At the r²SCAN level, Ca2Au2Ga (Immm, orthorhombic) shows a spectral width of the hyperbolic regime of 0.00 eV and an absorptive part ε2 of the interband dielectric function averaged from 800 to 2500 nm of 47.

At the r²SCAN level, Ca3CuAg (P21/m, monoclinic) shows a spectral width of the hyperbolic regime of 0.00 eV and an absorptive part ε2 of the interband dielectric function averaged from 800 to 2500 nm of 35.

At the r²SCAN level, Ca5Ag4Ga (P4/mmm) shows a spectral width of the hyperbolic regime of 0.00 eV and an absorptive part ε2 of the interband dielectric function averaged from 800 to 2500 nm of 18.

According to r²SCAN, ZrPdAs2 (P4/nmm) has a spectral width of the hyperbolic regime of 0.00 eV and an absorptive part ε2 of the interband dielectric function averaged from 800 to 2500 nm of 42.

According to r²SCAN, LaNiPdSnAs (P4/nmm, tetragonal) has a spectral width of the hyperbolic regime of 0.00 eV and an absorptive part ε2 of the interband dielectric function averaged from 800 to 2500 nm of 36.

According to r²SCAN, CaMg9Al3 (C2/m, monoclinic) has a spectral width of the hyperbolic regime of 0.00 eV and an absorptive part ε2 of the interband dielectric function averaged from 800 to 2500 nm of 74.

At the r²SCAN level, BaSrCa2In2 (P-3m1) shows a spectral width of the hyperbolic regime of 0.00 eV and an absorptive part ε2 of the interband dielectric function averaged from 800 to 2500 nm of 23.

According to r²SCAN, MgPd2Al (P4/mmm, tetragonal) has a spectral width of the hyperbolic regime of 0.00 eV and an absorptive part ε2 of the interband dielectric function averaged from 800 to 2500 nm of 13.

According to r²SCAN, PdCu4Ge (C2/m) has a spectral width of the hyperbolic regime of 0.00 eV and an absorptive part ε2 of the interband dielectric function averaged from 800 to 2500 nm of 40.

At the r²SCAN level, YNiAl4 (Pmma, orthorhombic) shows a spectral width of the hyperbolic regime of 0.00 eV and an absorptive part ε2 of the interband dielectric function averaged from 800 to 2500 nm of 33.

According to r²SCAN, IrPtGa2 (P4/mmm) has a spectral width of the hyperbolic regime of 0.00 eV and an absorptive part ε2 of the interband dielectric function averaged from 800 to 2500 nm of 21.

According to r²SCAN, Cu5As (P-62m, hexagonal) has a spectral width of the hyperbolic regime of 0.00 eV and an absorptive part ε2 of the interband dielectric function averaged from 800 to 2500 nm of 28.

At the r²SCAN level, HfZrAuC (R3m) shows a spectral width of the hyperbolic regime of 0.00 eV and an absorptive part ε2 of the interband dielectric function averaged from 800 to 2500 nm of 36.

According to r²SCAN, Sr2Au3Ga4Si2 (Cmmm) has a spectral width of the hyperbolic regime of 0.00 eV and an absorptive part ε2 of the interband dielectric function averaged from 800 to 2500 nm of 31.

According to r²SCAN, La3Rh2Pd2Ge4 (Immm, orthorhombic) has a spectral width of the hyperbolic regime of 0.00 eV and an absorptive part ε2 of the interband dielectric function averaged from 800 to 2500 nm of 35.

According to r²SCAN, Rh2CuSn4 (R-3m, rhombohedral) has a spectral width of the hyperbolic regime of 0.00 eV and an absorptive part ε2 of the interband dielectric function averaged from 800 to 2500 nm of 29.

According to r²SCAN, CeNi (Cmcm) has a spectral width of the hyperbolic regime of 0.00 eV and an absorptive part ε2 of the interband dielectric function averaged from 800 to 2500 nm of 35.

At the r²SCAN level, Ca2Au3 (P4/mbm, tetragonal) shows a spectral width of the hyperbolic regime of 0.00 eV and an absorptive part ε2 of the interband dielectric function averaged from 800 to 2500 nm of 27.

According to r²SCAN, YPd2In7 (I4/mmm) has a spectral width of the hyperbolic regime of 0.00 eV and an absorptive part ε2 of the interband dielectric function averaged from 800 to 2500 nm of 40.

According to r²SCAN, Ca2Pd3In (R-3m, rhombohedral) has a spectral width of the hyperbolic regime of 0.00 eV and an absorptive part ε2 of the interband dielectric function averaged from 800 to 2500 nm of 39.

According to r²SCAN, Hf2TiAu (P4/mmm) has a spectral width of the hyperbolic regime of 0.00 eV and an absorptive part ε2 of the interband dielectric function averaged from 800 to 2500 nm of 40.

According to r²SCAN, Ca2PdPt3Al4 (P-4m2, tetragonal) has a spectral width of the hyperbolic regime of 0.00 eV and an absorptive part ε2 of the interband dielectric function averaged from 800 to 2500 nm of 50.

According to r²SCAN, Sc5Pd4Ga (P4/mmm) has a spectral width of the hyperbolic regime of 0.00 eV and an absorptive part ε2 of the interband dielectric function averaged from 800 to 2500 nm of 28.

At the r2SCAN+rVV10 level, Ba2PtIn (Cm, monoclinic) shows a spectral width of the hyperbolic regime of 0.00 eV and an absorptive part ε2 of the interband dielectric function averaged from 800 to 2500 nm of 28.

At the r²SCAN level, Nb4InC2Se (P-6m2, hexagonal) shows a spectral width of the hyperbolic regime of 0.00 eV and an absorptive part ε2 of the interband dielectric function averaged from 800 to 2500 nm of 40.

At the r²SCAN level, Ca2Pd4GeAs3 (P-4m2, tetragonal) shows a spectral width of the hyperbolic regime of 0.00 eV and an absorptive part ε2 of the interband dielectric function averaged from 800 to 2500 nm of 34.

According to r²SCAN, Ca6Pd5Cu (Immm, orthorhombic) has a spectral width of the hyperbolic regime of 0.00 eV and an absorptive part ε2 of the interband dielectric function averaged from 800 to 2500 nm of 39.

At the r²SCAN level, YMgPd4Zn2 (R-3m, rhombohedral) shows a spectral width of the hyperbolic regime of 0.00 eV and an absorptive part ε2 of the interband dielectric function averaged from 800 to 2500 nm of 29.

At the r²SCAN level, Sc4NiRh2Zn (R-3m, rhombohedral) shows a spectral width of the hyperbolic regime of 0.00 eV and an absorptive part ε2 of the interband dielectric function averaged from 800 to 2500 nm of 30.

According to r²SCAN, CuAgZn3 (Pnma, orthorhombic) has a spectral width of the hyperbolic regime of 0.00 eV and an absorptive part ε2 of the interband dielectric function averaged from 800 to 2500 nm of 15.

At the r²SCAN level, YMg14Cu (P-6m2, hexagonal) shows a spectral width of the hyperbolic regime of 0.00 eV and an absorptive part ε2 of the interband dielectric function averaged from 800 to 2500 nm of 76.

According to r²SCAN, CaPd2AsP (I4/mmm, tetragonal) has a spectral width of the hyperbolic regime of 0.00 eV and an absorptive part ε2 of the interband dielectric function averaged from 800 to 2500 nm of 39.